First-principles data

Calculations on an O atom (in CO; bonded to C) of reacted CO (turned into C2H3O (with CH3 from the slab, on Si)) on a-SiO2 terminated by OSi(CH3)3 (2.1 nm⁻²) and OH (2.1 nm⁻²) (adsorbate coverage of 0.69 per nm²) with HSE06 ΔSCF on r²SCAN+rVV10 geometries (remark: its lab check passed, but had no case like this; one small patch, and a learned potential made the glass; the surface is metastable, as it has a lower form; other products may be lower) yield an O 1s binding energy (referenced to the vacuum level of the adsorbate-free surface, calibrated to one measured line) of 536.57 eV and a XPS chemical shift of O 1s from the substrate component of -0.98 eV. Calculations on an O atom (in C9H21O3Ti; bonded to C and Ti, and to Zr of the surface; one of 2 alike) of reacted Ti(OiPr)4 (split into C9H21O3Ti (on O and Zr) and C3H7O (on Zr)) on clean (-111)-oriented monoclinic ZrO2 surface (adsorbate coverage of 0.56 per nm²) with HSE06 ΔSCF on r²SCAN+rVV10 geometries (remark: its lab check passed, but had no case like this; other products may be lower) yield an O 1s binding energy (referenced to the vacuum level of the adsorbate-free surface, calibrated to one measured line) of 536.73 eV and a XPS chemical shift of O 1s from the substrate component of 1.55 eV. Calculations on an O atom (in C6H14O2Ti; bonded to C and Ti) of the adsorbed product of the step O-H* + O-Ti(OiPr)3* → (O)2Ti(OiPr)2* + iPrOH (earlier: Ti(OiPr)4 binds at O-H and loses OiPr as iPrOH) on hydroxyl-covered monoclinic HfO2(-111) with OH densities of 2.3 nm⁻² (terminal) and 2.3 nm⁻² (bridging) (adsorbate coverage of 0.76 per nm²) with PBEsol ΔSCF on r²SCAN+rVV10 geometries (remark: its lab check passed, but had no case like this; the product may have lower forms) yield an O 1s binding energy (referenced to the vacuum level of the adsorbate-free surface, calibrated to one measured line) of 536.31 eV and a XPS chemical shift of O 1s from the substrate component of 0.97 eV.